Relaxed structures from a DFT study of these cases:
- an O vacancy with added F near the interface of amorphous Al2O3 on amorphous SiO2
- an O vacancy near the interface of amorphous Al2O3 on amorphous SiO2

They can include metastable forms and reference structures, such as a clean host or a free molecule. Learned potentials proposed many of the starting structures, and made any amorphous part.

A periodic cell (Al52O147Si35, charge -2), relaxed in HSE06:
234
Lattice="11 0 0 0 11 0 0 0 24.3453" pbc="T T T"
Al 2.402 8.336 0.046
Al 5.413 0.845 0.137
O 2.538 6.365 0.117
Si 7.165 7.063 0.14
Al 2.656 2.886 0.172
Si 9.116 4.998 0.29
O 4.249 8.513 0.269
O 1.231 1.907 0.458
O 4.245 2.136 0.475
Al 1.074 0.153 0.742
O 2.536 10.175 0.653
Al 10.644 2.725 0.845
O 8.065 4.052 1.012
Al 5.371 5.595 0.996
O 9.612 1.394 1.152
Al 9.834 7.675 1.215
O 8.057 8.085 1.231
O 9.738 5.934 1.536
O 5.141 0.098 1.746
Al 4.032 9.685 1.732
O 2.84 3.667 1.801
O 1.98 8.008 1.758
O 5.703 4.112 2.039
Al 2.536 6.336 2.024
Al 4.417 2.948 2.133
O 10.972 3.436 2.442
Al 8.593 1.04 2.461
O 0.67 10.825 2.491
Al 7.387 3.816 2.576
O 10.505 8.487 2.583
O 5.542 8.584 2.707
Al 7.307 8.915 2.692
O 7.527 10.656 2.712
Al 10.386 5.089 2.941
O 1.224 5.457 2.862
Al 1.287 9.158 2.897
O 7.184 2.074 2.952
Al 1.624 3.674 3.143
Al 5.005 6.901 3.098
Al 5.982 0.739 3.204
O 3.076 9.862 3.244
O 4.523 2.016 3.637
O 8.706 4.37 3.638
O 3.322 6.789 3.683
Al 0.366 0.89 3.872
O 9.609 1.278 3.929
O 1.731 1.985 3.886
O 6.145 6.052 4.089
O 8.266 8.326 4.052
O 10.131 6.228 4.274
Al 10.132 7.966 4.277
O 2.753 4.091 4.51
O 0.907 8.549 4.542
Al 3.85 10.316 4.714
O 5.559 10.801 4.685
Al 3.206 2.361 4.975
Al 2.916 5.755 5.013
Al 9.388 2.34 5.341
Al 9.018 5.2 5.267
O 10.878 3.219 5.418
O 0.257 10.919 5.445
O 3.02 0.574 5.648
O 3.519 8.863 5.698
Al 6.115 6.024 5.828
Al 7.831 8.224 5.775
O 8.352 3.621 6.017
O 4.305 5.755 6.041
Al 1.832 8.338 5.972
O 7.98 6.412 6.073
O 9.771 8.358 6.141
O 7.935 10.043 6.109
Al 6.476 0.042 6.235
O 1.887 6.623 6.288
O 6.095 7.777 6.351
Al 9.673 10.414 6.39
Al 1.587 0.168 6.573
O 6.52 1.673 6.639
O 9.448 1.218 6.701
O 3.505 2.973 6.748
O 10.216 5.448 6.678
Al 4.681 8.577 6.949
Al 10.912 3.915 6.982
Al 7.09 3.181 7.129
O 6.079 4.607 7.063
O 5.537 10.065 7.304
Al 4.318 4.547 7.369
O 1.646 9.534 7.373
Al 9.69 6.872 7.547
O 1.227 1.441 7.721
O 1.463 4.231 7.698
Al 1.754 5.933 7.962
Al 2.429 2.806 8.223
O 10.066 10.481 8.157
Al 10.449 1.304 8.278
O 10.078 3.099 8.363
O 3.459 5.853 8.454
O 0.319 6.925 8.5
O 8.699 8.114 8.512
O 3.964 8.777 8.588
O 8.642 5.694 8.765
O 7.339 3.285 8.963
O 4.252 3.632 9.05
Al 2.376 9.392 9.017
Al 5.668 9.629 9.026
Al 8.885 9.71 9.191
Al 8.944 4.049 9.324
Al 7.691 7.011 9.422
O 7.278 10.399 9.355
O 6.177 7.938 9.681
O 5.013 0.128 9.76
O 1.896 2.737 9.939
Al 5.836 3.66 9.855
O 2.372 10.852 9.996
O 10.777 1.038 10.153
Al 3.699 5.301 10.175
O 1.654 5.456 10.204
Al 0.588 6.888 10.249
O 1.844 8.195 10.302
Al 6.622 0.643 10.546
O 5.606 5.291 10.456
Al 1.52 1.246 10.786
O 9.488 9.864 10.801
O 9.698 4.164 10.897
O 8.244 1.211 10.967
O 5.893 2.412 11.135
Al 3.961 10.816 11.12
Si 9.612 0.405 11.182
O 3.963 6.85 11.161
O 7.75 6.762 11.162
Al 1.461 3.961 11.276
Al 5.823 6.976 11.253
O 10.293 7.278 11.263
Si 2.877 7.963 11.615
O 3.265 4.155 11.706
O 3.626 9.308 11.886
O 5.761 10.911 11.975
O 3.049 0.989 12.071
O 0.891 2.361 12.172
Si 9.009 7.08 12.18
O 7.529 3.993 12.301
Si 9.113 4.29 12.396
Si 6.381 2.957 12.632
O 0.86 4.922 12.641
O 10.163 0.601 12.694
O 1.948 7.36 12.774
O 5.983 7.748 12.835
O 9.208 5.746 13.07
O 8.543 8.257 13.179
Si 10.738 1.997 13.289
Si 3.642 4.021 13.299
O 9.678 3.177 13.389
O 5.244 3.848 13.362
Si 6.037 0.24 13.529
O 6.796 1.687 13.55
Si 1.592 5.976 13.577
Si 3.19 1.101 13.698
Si 7.05 8.41 13.835
O 3.048 2.682 14.014
O 3.022 5.306 14.065
O 4.596 0.5 14.21
O 6.835 10.012 14.158
O 2.072 0.194 14.412
O 0.115 1.75 14.829
O 0.639 6.417 14.781
O 7.047 7.729 15.298
Si 1.028 0.648 15.564
O 0.197 10.412 16.128
Si 10.967 6.547 16.224
O 10.34 8.024 16.439
O 9.792 5.464 16.491
O 1.847 1.338 16.742
Si 6.875 7.846 16.894
O 1.131 6.316 17.299
O 5.414 7.266 17.254
O 7.093 9.426 17.334
Si 10.69 9.372 17.255
O 8.162 1.203 17.627
O 1.716 3.768 17.599
O 7.814 6.75 17.619
Si 8.859 5.543 17.826
O 3.225 8.301 17.877
O 8.22 4.033 18.004
Si 1.904 2.246 18.055
O 9.448 9.989 18.054
Si 7.969 10.604 18.101
Si 1.853 5.241 18.24
O 3.413 5.663 18.213
Si 4.213 7.079 18.287
O 0.765 9.05 18.389
Si 8.042 2.531 18.635
O 3.344 2.022 18.759
Si 2.256 9.016 18.948
O 0.784 1.756 19.125
O 9.77 6.091 19.051
O 2.723 10.527 19.147
O 6.562 2.307 19.276
O 7.302 10.778 19.568
O 1.113 5.2 19.683
Si 3.377 0.811 19.845
O 4.686 7.181 19.831
O 9.09 2.414 19.874
O 4.867 0.458 20.214
Si 6.378 0.968 20.199
Si 10.702 5.717 20.338
O 2.365 8.146 20.295
Si 0.839 1.414 20.727
O 0.01 0.109 21.111
O 2.422 1.244 21.089
O 9.736 4.668 21.08
Si 3.646 7.485 21.065
Si 9.619 3.1 21.272
O 0.135 2.601 21.543
O 0.073 6.763 21.468
O 6.692 1.312 21.705
O 3.247 6.156 21.868
O 4.416 8.543 21.982
O 10.085 8.98 22.03
Si 10.256 10.519 22.444
O 8.631 2.759 22.487
O 8.798 0.168 22.645
Si 0.155 7.911 22.611
O 1.674 8.408 22.822
Si 7.806 1.41 22.87
O 2.48 3.994 23.238
Si 3.244 5.403 23.315
Si 5.177 8.974 23.324
O 6.586 8.18 23.428
O 5.253 10.553 23.372
O 4.75 5.135 23.796
O 8.36 6.156 23.754
O 0.091 10.643 23.785
O 10.327 4.087 24.128
O 10.691 7.59 24.108
O 7.012 1.459 24.25

A periodic cell (Al52O147Si35, charge -2), relaxed in HSE06:
234
Lattice="11 0 0 0 11 0 0 0 24.3453" pbc="T T T"
Al 5.324 0.94 0.146
Al 2.441 8.365 0.071
Al 2.537 2.948 0.179
O 2.701 6.366 0.204
O 4.3 8.594 0.246
O 1.113 1.961 0.446
Si 8.938 5.21 0.383
O 4.062 2.118 0.507
Al 1.086 0.19 0.748
O 2.523 10.18 0.687
Al 5.821 5.442 0.838
Al 10.535 2.761 0.894
O 9.448 1.495 1.192
O 7.606 4.674 1.161
Al 9.821 7.779 1.194
O 8.069 8.259 1.165
O 9.717 6.045 1.592
O 5.149 0.146 1.755
O 2.708 3.729 1.813
O 2 8.008 1.783
Al 4.082 9.697 1.754
O 5.54 3.994 2.05
Al 2.438 6.316 2.017
Al 4.246 2.926 2.15
O 10.939 3.506 2.444
O 0.669 10.873 2.486
Al 8.495 1.207 2.555
O 10.514 8.556 2.576
O 5.592 8.558 2.74
Al 7.32 9.028 2.659
O 7.482 10.78 2.774
Al 7.117 4.137 2.922
Al 5.274 6.733 2.884
Al 1.3 9.203 2.871
Al 10.345 5.145 2.974
O 1.188 5.511 2.973
O 7.129 2.236 3.135
Al 5.936 0.848 3.246
Al 1.55 3.691 3.204
O 3.087 9.88 3.236
O 3.546 6.561 3.448
O 4.414 1.989 3.651
O 8.756 4.379 3.677
Al 0.331 0.886 3.886
O 1.672 1.998 3.915
O 9.601 1.317 3.956
O 6.323 5.608 4.029
O 8.264 8.351 4.004
O 10.116 6.288 4.304
Al 10.143 8.017 4.256
O 2.724 4.075 4.528
O 0.932 8.572 4.515
Al 3.844 10.334 4.713
O 5.536 10.851 4.706
Al 2.978 5.754 4.899
Al 3.158 2.352 4.995
Al 9.373 2.389 5.345
Al 9.059 5.218 5.297
O 10.86 3.276 5.42
O 0.236 10.917 5.45
O 2.989 0.567 5.66
Al 7.833 8.243 5.722
O 3.516 8.857 5.666
Al 6.173 5.942 5.786
O 4.353 5.732 5.955
Al 1.833 8.354 5.954
O 8.341 3.655 6.051
O 8 6.434 6.09
O 6.066 7.747 6.129
O 9.773 8.39 6.12
O 7.934 10.057 6.08
Al 6.474 0.047 6.235
O 1.937 6.624 6.19
Al 9.659 10.44 6.383
Al 1.563 0.165 6.584
O 9.445 1.249 6.7
O 6.512 1.662 6.708
O 3.503 2.969 6.747
O 10.25 5.471 6.692
Al 4.703 8.531 6.884
Al 10.918 3.924 7.001
O 6.08 4.605 7.087
Al 7.093 3.177 7.162
Al 4.313 4.551 7.333
O 5.59 9.988 7.278
O 1.64 9.526 7.366
Al 9.704 6.9 7.533
O 1.219 1.452 7.719
O 1.473 4.239 7.7
Al 1.769 5.95 7.858
O 10.056 10.497 8.148
Al 2.439 2.814 8.234
Al 10.444 1.316 8.281
O 10.082 3.109 8.373
O 3.46 5.863 8.399
O 0.367 6.943 8.462
O 8.715 8.117 8.507
O 3.971 8.749 8.534
O 8.669 5.696 8.761
O 7.342 3.295 8.983
O 4.231 3.644 9.04
Al 2.393 9.375 9.001
Al 5.667 9.595 9.005
Al 8.89 9.713 9.187
Al 8.95 4.055 9.337
O 7.275 10.375 9.349
Al 7.714 7.004 9.415
O 6.184 7.908 9.647
O 5.009 0.097 9.737
O 1.898 2.727 9.943
Al 5.821 3.657 9.851
O 2.378 10.838 9.982
Al 3.68 5.304 10.145
O 10.779 1.034 10.153
O 1.683 5.445 10.222
Al 0.615 6.872 10.22
O 1.855 8.19 10.295
O 5.597 5.284 10.443
Al 6.619 0.626 10.525
Al 1.525 1.231 10.784
O 9.497 9.857 10.796
O 8.242 1.198 10.944
O 9.722 4.155 10.9
O 5.886 2.398 11.121
O 3.967 6.848 11.137
Al 3.965 10.803 11.111
Si 9.612 0.398 11.177
O 7.758 6.749 11.15
Al 5.826 6.958 11.233
O 10.303 7.25 11.226
Al 1.477 3.949 11.288
Si 2.881 7.954 11.61
O 3.28 4.14 11.704
O 3.631 9.298 11.883
O 5.76 10.9 11.956
O 3.049 0.97 12.067
O 0.897 2.343 12.177
Si 9.026 7.065 12.16
O 7.543 3.974 12.278
Si 9.125 4.278 12.395
Si 6.393 2.942 12.615
O 10.152 0.595 12.691
O 0.876 4.901 12.658
O 1.959 7.346 12.771
O 5.992 7.736 12.812
O 9.219 5.737 13.061
O 8.556 8.242 13.159
Si 10.74 1.983 13.29
Si 3.663 4.012 13.293
O 9.685 3.168 13.394
O 5.265 3.836 13.356
Si 6.048 0.225 13.51
O 6.812 1.669 13.527
Si 1.614 5.962 13.582
Si 3.202 1.093 13.694
Si 7.06 8.393 13.813
O 3.067 2.673 14.009
O 3.049 5.3 14.062
O 6.847 9.995 14.132
O 4.61 0.488 14.197
O 2.092 0.195 14.43
O 0.114 1.728 14.83
O 0.669 6.403 14.793
O 7.046 7.71 15.277
Si 1.039 0.645 15.576
O 0.23 10.396 16.142
Si 10.994 6.538 16.235
O 10.358 8.014 16.436
O 9.825 5.452 16.51
O 1.833 1.357 16.757
Si 6.889 7.839 16.875
O 1.155 6.32 17.316
O 5.433 7.263 17.263
O 7.117 9.424 17.291
Si 10.707 9.357 17.262
O 8.182 1.202 17.611
O 1.713 3.775 17.645
O 7.84 6.754 17.603
Si 8.877 5.544 17.835
O 3.249 8.308 17.893
O 8.222 4.038 18
O 9.462 9.984 18.049
Si 1.888 2.246 18.083
Si 7.983 10.599 18.073
O 3.43 5.669 18.244
Si 1.867 5.252 18.273
Si 4.237 7.084 18.306
O 0.768 9.015 18.404
Si 8.049 2.53 18.619
O 3.325 2.01 18.786
Si 2.26 8.993 18.966
O 0.768 1.743 19.148
O 9.776 6.093 19.071
O 2.692 10.511 19.184
O 6.567 2.293 19.253
O 7.293 10.759 19.528
O 1.125 5.227 19.716
O 4.72 7.192 19.846
Si 3.36 0.796 19.868
O 9.1 2.428 19.856
O 4.859 0.444 20.191
Si 6.373 0.947 20.165
O 2.379 8.102 20.3
Si 10.709 5.734 20.367
Si 0.819 1.407 20.753
O 2.403 1.229 21.114
O 9.744 4.677 21.101
Si 3.686 7.509 21.086
O 10.967 0.118 21.153
Si 9.607 3.106 21.264
O 0.081 6.773 21.508
O 0.122 2.607 21.561
O 6.702 1.265 21.668
O 3.368 6.197 21.947
O 4.429 8.631 21.945
O 10.099 8.977 22.108
O 8.597 2.754 22.452
Si 10.227 10.528 22.496
O 8.77 0.17 22.725
Si 0.208 7.922 22.651
O 1.743 8.399 22.824
Si 7.766 1.42 22.867
O 2.448 4.079 23.26
O 6.671 8.563 23.326
Si 5.157 9.149 23.275
O 5.06 10.725 23.325
Si 3.368 5.396 23.369
O 8.495 6.413 23.712
O 4.843 4.988 23.809
O 0.073 10.665 23.829
O 6.916 1.562 24.21
O 10.842 7.634 24.187
O 9.963 4.09 24.274
Si 7.166 7.312 24.287

A periodic cell (Al52FO147Si35, charge +3), relaxed in r2SCAN:
235
Lattice="11 0 0 0 11 0 0 0 24.3453" pbc="T T T"
Al 2.457 8.393 -0.002
Al 5.269 0.989 0.127
Al 2.471 2.961 0.131
Si 7.229 7.39 0.103
O 3.014 6.333 0.197
Al 6.152 3.859 0.254
O 4.277 8.702 0.303
O 1.056 1.956 0.395
Si 8.96 5.138 0.36
O 4.022 2.159 0.507
O 2.493 10.288 0.576
Al 1 0.202 0.76
Al 10.507 2.788 0.846
O 9.297 1.631 1.139
O 7.712 4.309 1.056
F 6.132 6.61 1.109
Al 9.883 7.748 1.206
O 8.105 8.284 1.172
O 9.545 6.031 1.622
O 1.908 7.976 1.647
Al 3.92 9.931 1.634
O 5.157 0.204 1.728
O 2.63 3.746 1.771
O 5.524 3.933 1.922
Al 2.4 6.274 1.891
Al 4.137 2.95 2.203
O 10.901 3.518 2.412
O 0.683 10.828 2.492
Al 8.521 1.245 2.592
O 10.541 8.505 2.586
O 5.784 8.45 2.834
Al 7.418 9.073 2.773
O 7.503 10.815 2.761
Al 7.125 4.096 2.911
O 1.17 5.533 2.917
Al 5.388 6.777 2.947
Al 1.296 9.139 2.862
Al 10.324 5.142 2.957
O 7.117 2.256 3.131
Al 1.498 3.675 3.207
O 3.673 6.409 3.176
O 3.106 9.816 3.181
Al 5.934 0.867 3.272
O 4.419 1.99 3.642
O 8.736 4.423 3.648
O 6.33 5.575 3.845
Al 0.362 0.815 3.914
O 1.659 1.983 3.894
O 9.649 1.323 3.952
O 8.378 8.343 4.036
O 10.172 6.242 4.321
Al 10.206 7.984 4.314
O 2.751 4.058 4.436
O 0.994 8.509 4.506
Al 3.869 10.255 4.697
O 5.556 10.802 4.664
Al 3.011 5.744 4.794
Al 3.161 2.317 4.993
Al 9.125 5.159 5.332
Al 9.442 2.327 5.399
O 10.879 3.333 5.383
O 0.268 10.856 5.453
O 3 0.514 5.595
O 3.563 8.774 5.628
Al 6.218 5.91 5.724
O 4.41 5.689 5.804
Al 7.884 8.187 5.758
O 7.983 6.355 5.947
O 8.4 3.606 6.026
Al 1.873 8.306 5.982
O 1.991 6.562 6.139
O 6.096 7.712 6.091
O 7.994 10.012 6.07
O 9.839 8.315 6.159
Al 6.522 10.995 6.205
Al 9.71 10.386 6.439
Al 1.609 0.126 6.595
O 6.592 1.64 6.577
O 9.527 1.202 6.729
O 3.541 2.941 6.68
O 10.284 5.46 6.715
Al 4.744 8.492 6.895
Al 0.005 3.912 7.02
O 6.117 4.563 6.977
Al 7.133 3.145 7.14
Al 4.36 4.528 7.261
O 5.628 9.963 7.254
O 1.691 9.493 7.36
Al 9.843 6.916 7.615
O 1.281 1.444 7.693
O 1.577 4.218 7.671
Al 1.868 5.931 7.878
O 10.13 10.459 8.188
Al 10.533 1.292 8.342
Al 2.539 2.781 8.256
O 3.584 5.867 8.329
O 10.145 3.092 8.357
O 0.475 6.958 8.451
O 8.765 8.11 8.502
O 4.006 8.744 8.524
O 8.736 5.684 8.733
O 7.379 3.285 8.936
O 4.272 3.601 8.96
Al 2.438 9.384 9.025
Al 5.705 9.61 9.004
Al 8.937 9.697 9.227
Al 9 4.032 9.336
O 7.325 10.374 9.342
Al 7.744 6.981 9.386
O 6.219 7.907 9.599
O 5.061 0.131 9.707
Al 5.854 3.642 9.823
O 1.938 2.71 9.936
O 2.439 10.86 9.973
Al 3.745 5.322 10.136
O 1.774 5.445 10.116
O 10.853 1.018 10.181
Al 0.692 6.878 10.235
O 1.912 8.2 10.307
O 5.641 5.289 10.373
Al 6.666 0.659 10.519
Al 1.597 1.232 10.844
O 9.505 9.874 10.85
O 8.308 1.23 10.896
O 9.809 4.153 10.877
O 5.929 2.415 11.102
O 4.015 6.85 11.133
O 7.79 6.759 11.124
Al 4.042 10.847 11.118
Si 9.666 0.429 11.213
Al 1.519 3.949 11.247
Al 5.868 6.968 11.211
O 10.328 7.284 11.162
Si 2.957 7.985 11.619
O 3.317 4.156 11.669
O 3.747 9.312 11.843
O 5.813 10.943 11.946
O 3.063 0.955 12.097
Si 9.066 7.097 12.133
O 0.945 2.401 12.201
O 7.606 3.998 12.205
Si 9.186 4.299 12.372
O 0.903 5.058 12.505
Si 6.443 2.99 12.598
O 10.194 0.642 12.72
O 2.019 7.422 12.787
O 6.052 7.798 12.76
O 9.28 5.769 13.022
O 8.605 8.274 13.131
Si 10.792 2.028 13.332
O 5.317 3.909 13.308
Si 3.708 4.035 13.271
O 9.75 3.229 13.41
Si 6.107 0.276 13.508
O 6.871 1.722 13.507
Si 1.645 6.027 13.558
Si 3.245 1.109 13.735
Si 7.114 8.452 13.789
O 3.127 2.701 14
O 3.046 5.311 14.026
O 6.927 10.049 14.111
O 4.669 0.512 14.197
O 2.147 0.231 14.513
O 0.648 6.415 14.741
O 0.162 1.762 14.868
O 7.054 7.745 15.238
Si 1.06 0.666 15.637
Si 10.969 6.547 16.188
O 0.236 10.412 16.193
O 9.775 5.472 16.418
O 10.341 8.026 16.428
Si 6.859 7.881 16.829
O 1.799 1.359 16.871
O 5.377 7.347 17.2
O 1.134 6.306 17.267
Si 10.679 9.359 17.282
O 7.092 9.455 17.278
O 8.184 1.217 17.642
O 7.776 6.764 17.559
Si 8.814 5.542 17.729
O 1.652 3.78 17.761
O 8.156 4.048 17.925
O 3.183 8.346 17.926
O 9.422 9.972 18.079
Si 7.951 10.617 18.082
Si 1.81 2.248 18.195
Si 1.854 5.291 18.276
O 3.418 5.724 18.28
Si 4.22 7.144 18.279
O 0.694 8.98 18.473
Si 7.982 2.569 18.589
O 3.227 2.028 18.95
O 9.725 6.066 18.971
Si 2.189 8.989 19.023
O 6.482 2.308 19.193
O 0.673 1.721 19.26
O 2.599 10.502 19.317
O 7.217 10.783 19.536
O 1.122 5.364 19.736
O 4.768 7.315 19.815
O 8.998 2.557 19.887
Si 3.264 0.793 19.994
Si 6.281 0.981 20.119
O 4.781 0.457 20.311
Si 10.663 5.851 20.27
O 2.362 8.072 20.356
Si 0.711 1.412 20.865
Si 3.737 7.55 21.047
O 9.781 4.819 21.145
Si 9.562 3.255 21.245
O 2.288 1.188 21.261
O 10.909 7.049 21.294
O 10.814 0.167 21.373
O 6.646 1.4 21.616
O 0.016 2.651 21.641
O 3.574 6.242 21.971
O 4.295 8.745 22
O 9.8 9.053 22.316
O 8.494 3.006 22.459
Si 10.984 7.955 22.614
Si 10.013 10.607 22.678
Si 7.663 1.671 22.791
O 1.503 8.426 22.921
O 8.599 0.381 22.951
O 2.609 4.094 23.228
Si 3.608 5.349 23.317
Si 5.126 9.152 23.288
O 6.484 8.26 23.374
O 5.381 10.71 23.372
O 5.125 4.83 23.628
O 8.097 6.209 23.801
O 10.541 7.327 24.041
O 6.615 2.124 24.065
O 10.819 10.585 24.058
O 10.108 4.18 24.206

A periodic cell (Al52FO147Si35, net moment 1 μB), relaxed in r2SCAN:
235
Lattice="11 0 0 0 11 0 0 0 24.3453" pbc="T T T"
Al 5.264 0.942 0.15
Al 2.497 2.952 0.123
Si 7.245 7.382 0.059
O 4.239 8.678 0.209
Al 6.169 3.805 0.253
Si 8.963 5.133 0.345
O 3.152 6.134 0.301
O 1.054 1.974 0.364
O 4.058 2.154 0.484
O 2.586 10.386 0.63
Al 1.057 0.248 0.81
Al 10.514 2.799 0.852
O 7.721 4.295 1.028
O 9.307 1.63 1.124
F 6.158 6.611 1.057
O 8.114 8.302 1.12
Al 9.896 7.741 1.196
O 9.528 6.033 1.607
O 1.923 8.031 1.574
O 5.185 0.191 1.752
O 2.628 3.66 1.777
Al 4.158 9.727 1.768
O 5.53 3.918 1.909
Al 2.401 6.323 1.868
Al 4.151 2.924 2.203
O 10.895 3.513 2.416
O 0.699 10.844 2.515
Al 8.527 1.266 2.586
O 10.548 8.513 2.571
O 5.65 8.567 2.611
Al 7.388 9.098 2.704
O 1.16 5.544 2.838
O 7.515 10.829 2.756
Al 7.122 4.117 2.921
Al 5.345 6.829 2.944
Al 1.316 9.151 2.864
Al 10.307 5.146 2.954
O 7.118 2.265 3.128
Al 1.499 3.692 3.188
O 3.627 6.494 3.209
O 3.12 9.79 3.2
Al 5.938 0.888 3.293
O 8.728 4.414 3.637
O 4.425 2.001 3.666
O 6.297 5.612 3.823
Al 0.362 0.843 3.934
O 9.647 1.338 3.947
O 1.662 2.002 3.9
O 8.305 8.333 3.976
O 10.172 6.254 4.301
Al 10.189 7.981 4.293
O 2.732 4.094 4.427
O 0.984 8.517 4.496
Al 3.842 10.285 4.724
O 5.543 10.795 4.664
Al 2.991 5.776 4.802
Al 3.141 2.355 5.004
Al 9.114 5.175 5.311
Al 9.414 2.359 5.389
O 10.861 3.333 5.395
O 0.26 10.871 5.459
O 2.983 0.543 5.617
Al 6.193 5.92 5.712
Al 7.854 8.201 5.717
O 3.532 8.803 5.652
O 4.387 5.698 5.813
O 7.959 6.37 5.932
O 8.358 3.626 6.018
O 6.061 7.732 6.036
Al 1.844 8.323 5.986
O 7.967 10.026 6.042
O 1.964 6.581 6.145
O 9.798 8.338 6.12
Al 6.499 0.008 6.218
Al 9.681 10.409 6.416
Al 1.589 0.144 6.61
O 6.533 1.647 6.605
O 9.488 1.22 6.713
O 3.507 2.972 6.691
O 10.259 5.479 6.709
Al 4.721 8.485 6.902
Al 10.965 3.936 7.014
O 6.093 4.585 6.996
Al 7.101 3.153 7.131
Al 4.334 4.547 7.269
O 5.614 9.953 7.253
O 1.657 9.507 7.37
Al 9.8 6.902 7.614
O 1.25 1.458 7.707
O 1.527 4.236 7.69
Al 1.837 5.945 7.869
O 10.097 10.472 8.167
Al 10.486 1.306 8.321
Al 2.499 2.807 8.254
O 3.549 5.878 8.336
O 10.108 3.104 8.357
O 0.439 6.96 8.458
O 8.749 8.114 8.506
O 3.985 8.756 8.537
O 8.697 5.69 8.741
O 7.349 3.288 8.942
O 4.24 3.617 8.979
Al 2.414 9.385 9.022
Al 5.688 9.608 9.002
Al 8.915 9.706 9.218
Al 8.967 4.041 9.335
O 7.304 10.393 9.32
Al 7.724 6.993 9.397
O 6.205 7.917 9.625
O 5.034 0.124 9.713
Al 5.824 3.645 9.826
O 1.911 2.725 9.945
O 2.407 10.859 9.98
Al 3.715 5.329 10.13
O 10.811 1.034 10.17
O 1.748 5.454 10.158
Al 0.668 6.879 10.234
O 1.885 8.206 10.311
O 5.612 5.284 10.399
Al 6.649 0.651 10.507
Al 1.556 1.236 10.819
O 9.503 9.867 10.828
O 8.273 1.23 10.927
O 9.771 4.15 10.885
O 5.899 2.41 11.107
O 7.774 6.741 11.133
O 3.995 6.86 11.129
Al 4.007 10.831 11.112
Si 9.631 0.414 11.198
Al 5.851 6.967 11.223
O 10.316 7.254 11.182
Al 1.499 3.958 11.27
Si 2.925 7.979 11.622
O 3.305 4.149 11.686
O 3.683 9.32 11.879
O 5.795 10.922 11.941
O 3.062 0.97 12.088
Si 9.049 7.074 12.139
O 0.924 2.365 12.2
O 7.58 3.987 12.232
Si 9.164 4.289 12.384
Si 6.423 2.968 12.598
O 0.889 4.961 12.598
O 10.168 0.615 12.713
O 1.991 7.382 12.779
O 6.014 7.77 12.786
O 9.251 5.752 13.046
O 8.588 8.259 13.131
Si 10.764 2.001 13.316
O 5.298 3.873 13.334
Si 3.691 4.027 13.281
O 9.716 3.196 13.409
Si 6.087 0.25 13.498
O 6.848 1.698 13.512
Si 1.631 5.987 13.563
Si 3.232 1.105 13.719
Si 7.092 8.422 13.782
O 3.102 2.691 14.016
O 3.057 5.31 14.047
O 6.897 10.023 14.118
O 4.65 0.501 14.196
O 2.135 0.218 14.498
O 0.674 6.421 14.773
O 0.132 1.732 14.86
O 7.068 7.724 15.243
Si 1.046 0.645 15.619
Si 10.986 6.53 16.208
O 0.241 10.384 16.188
O 9.799 5.446 16.439
O 10.349 8.001 16.466
Si 6.874 7.849 16.831
O 1.788 1.34 16.854
O 5.398 7.296 17.203
O 1.142 6.284 17.3
Si 10.696 9.341 17.295
O 7.104 9.429 17.281
O 8.195 1.198 17.644
O 7.797 6.743 17.571
Si 8.839 5.532 17.748
O 1.671 3.75 17.771
O 8.183 4.03 17.944
O 3.219 8.327 17.928
O 9.447 9.967 18.093
Si 7.968 10.588 18.077
Si 1.825 2.213 18.187
Si 1.862 5.261 18.297
O 3.427 5.69 18.282
Si 4.238 7.109 18.279
O 0.727 8.982 18.477
Si 8.015 2.547 18.602
O 3.252 1.977 18.917
O 9.75 6.057 18.99
Si 2.222 8.95 19.029
O 6.521 2.294 19.223
O 0.704 1.678 19.262
O 2.648 10.454 19.355
O 7.233 10.754 19.528
O 1.132 5.312 19.757
O 4.788 7.253 19.816
O 9.041 2.525 19.889
Si 3.296 0.768 19.995
Si 6.326 0.958 20.139
O 4.815 0.469 20.327
Si 10.679 5.821 20.292
O 2.381 8.005 20.342
Si 0.75 1.403 20.877
O 9.769 4.797 21.15
Si 3.762 7.517 21.053
O 2.33 1.19 21.256
Si 9.589 3.228 21.256
O 10.942 7.011 21.32
O 10.866 0.166 21.408
O 6.73 1.329 21.63
O 0.065 2.663 21.62
O 4.338 8.776 21.909
O 3.619 6.253 22.03
O 9.846 9.043 22.326
O 8.537 2.948 22.469
Si 0.022 7.942 22.627
Si 10.084 10.582 22.72
Si 7.711 1.616 22.836
O 1.536 8.467 22.886
O 8.666 0.34 23.001
O 2.676 4.035 23.175
Si 5.134 9.136 23.237
Si 3.677 5.291 23.346
O 6.491 8.24 23.318
O 5.409 10.689 23.36
O 5.211 4.753 23.544
O 8.136 6.212 23.76
O 6.645 2.062 24.078
O 10.606 7.314 24.053
O 10.926 10.554 24.08
O 10.12 4.182 24.193
Al 2.405 8.702 24.335
